Simulation summary

BaAl2I8 in No. 118, (101) facet | r²SCAN (remark: perhaps lowered by a distortion) | surface energy: 0.13 J/m²
LaSc3S6 in No. 14, ISPIN = 1 | r2SCAN+rVV10 | density: 3.52 g/cm³ | cohesive energy: 5.85 eV/atom
Hf2Mn4Zn3C3 in No. 63 | PBEsol | volume: 11.5 Å³ per atom
C3Sb5As in No. 2 | r2SCAN+rVV10 | density: 5.59 g/cm³ | energy above competing phases: 36 meV/atom | cohesive energy: 4.43 eV/atom | states at Fermi level: 0.02 per eV per atom